AlF on Rh(111)
functional: detailed balance with unit sticking on rev-vdW-DF2
remark: this method missed its lab check on binding energies
log10(k_des/s⁻¹) at 200 °C: -17.2
log10(k_des/s⁻¹) at 300 °C: -11.5
log10(k_des/s⁻¹) at 400 °C: -7.5

SiHCl₃/C54-TiSi₂(111) (Si-terminated)
functional: detailed balance with unit sticking on rev-vdW-DF2
remark: this method missed its lab check on binding energies; an adsorbed state has a lower form, perhaps behind a barrier; a pose with a barely broken bond is lower; some starts fell apart, so it may be short-lived
log10(k_des/s⁻¹) at 200 °C: 12.6
log10(k_des/s⁻¹) at 300 °C: 13.1
log10(k_des/s⁻¹) at 400 °C: 13.4

cyclo-C(CH₂CH₃)CH₂CH₂CHCHCH adsorption structure on Mo(110)
functional: detailed balance with unit sticking on optB88-vdW//rev-vdW-DF2
remark: the same calculation in rev-vdW-DF2 missed its lab check on binding energies
log10(k_des/s⁻¹) at 200 °C: -8.5
log10(k_des/s⁻¹) at 300 °C: -3.7
log10(k_des/s⁻¹) at 400 °C: -0.4

CH₂NH on Pt(111)
functional: detailed balance with unit sticking on rev-vdW-DF2
remark: this method missed its lab check on binding energies
log10(k_des/s⁻¹) at 200 °C: 2.3
log10(k_des/s⁻¹) at 300 °C: 5.1
log10(k_des/s⁻¹) at 400 °C: 7.0

AlH2(EtCp) adsorbed on Al/Ir-terminated IrAl(110)
functional: detailed balance with unit sticking on optB88-vdW//rev-vdW-DF2
remark: the same calculation in rev-vdW-DF2 missed its lab check on binding energies; a bond is so stretched that an adsorbate may be little more than its pieces; a pose with a barely broken bond is lower; some starts fell apart, so it may be short-lived
log10(k_des/s⁻¹) at 200 °C: -15.7
log10(k_des/s⁻¹) at 300 °C: -9.8
log10(k_des/s⁻¹) at 400 °C: -5.7

cyclo[C(CH₂CH₃)CH₂CH₂CH₂CH] on Ru/Si-terminated RuSi(110) in the CsCl structure type
functional: detailed balance with unit sticking on r2SCAN+rVV10//rev-vdW-DF2
remark: the same calculation in rev-vdW-DF2 missed its lab check on binding energies
log10(k_des/s⁻¹) at 200 °C: 7.6
log10(k_des/s⁻¹) at 300 °C: 9.4
log10(k_des/s⁻¹) at 400 °C: 10.7

Si₃H₈ on the Co/Si-terminated (100) surface of CoSi
functional: detailed balance with unit sticking on optB88-vdW//rev-vdW-DF2
remark: the same calculation in rev-vdW-DF2 missed its lab check on binding energies; an adsorbate has partly split; some starts fell apart, so it may be short-lived
log10(k_des/s⁻¹) at 200 °C: -14.1
log10(k_des/s⁻¹) at 300 °C: -8.3
log10(k_des/s⁻¹) at 400 °C: -4.3

cyclo-CH(CH₂CH₃)CH₂CH₂CH₂CH₂ adsorbed on the Al/Ni-terminated NiAl(110) surface
functional: detailed balance with unit sticking on r2SCAN+rVV10//rev-vdW-DF2
remark: the same calculation in rev-vdW-DF2 missed its lab check on binding energies
log10(k_des/s⁻¹) at 200 °C: 10.8
log10(k_des/s⁻¹) at 300 °C: 11.7
log10(k_des/s⁻¹) at 400 °C: 12.4

SiH₃F on the Si-terminated (111) surface of CoSi₂
functional: detailed balance with unit sticking on r2SCAN+rVV10//rev-vdW-DF2
remark: the same calculation in rev-vdW-DF2 missed its lab check on binding energies
log10(k_des/s⁻¹) at 200 °C: 12.5
log10(k_des/s⁻¹) at 300 °C: 12.7
log10(k_des/s⁻¹) at 400 °C: 12.9

HiPr-amd adsorbed on Ni-terminated δ-Ni2Si(100) (axes b < a < c), HiPr-amd: N,N'-diisopropylacetamidine
functional: detailed balance with unit sticking on optB88-vdW//rev-vdW-DF2
remark: the same calculation in rev-vdW-DF2 missed its lab check on binding energies
log10(k_des/s⁻¹) at 200 °C: -1.5
log10(k_des/s⁻¹) at 300 °C: 2.2
log10(k_des/s⁻¹) at 400 °C: 4.8

CH₂CCHCCH on the Al/Rh-terminated (110) surface of RhAl
functional: detailed balance with unit sticking on optB88-vdW//rev-vdW-DF2
remark: the same calculation in rev-vdW-DF2 missed its lab check on binding energies
log10(k_des/s⁻¹) at 200 °C: -12.5
log10(k_des/s⁻¹) at 300 °C: -6.8
log10(k_des/s⁻¹) at 400 °C: -2.9

adsorption system SiH₃OC(CH₃)(CHC(CH₃)(O)) on iridium (111)
functional: detailed balance with unit sticking on optB88-vdW//rev-vdW-DF2
remark: the same calculation in rev-vdW-DF2 missed its lab check on binding energies; a lower, chelated state may have been missed
log10(k_des/s⁻¹) at 200 °C: 2.5
log10(k_des/s⁻¹) at 300 °C: 5.3
log10(k_des/s⁻¹) at 400 °C: 7.2